Computed values

formula, space group, method, remark, energy of mixing from Bi2S2Te and Sb2S2Te in the R-3m structure [meV/atom]
BiSbS2Te, #10, r²SCAN+D3(BJ), doubtful: the cell and its end members may not have kept one structure, -0.056
Bi3SbS4Te2, #6, r²SCAN+D3(BJ), doubtful: the cell and its end members may not have kept one structure, -1.619